Calculated properties

Q: What does r2SCAN give for the (10-12) surface of Ni2Si [P-3m1] (no spin) (remark: perhaps lowered by a distortion)?
A: The surface energy is 1.63 J/m2.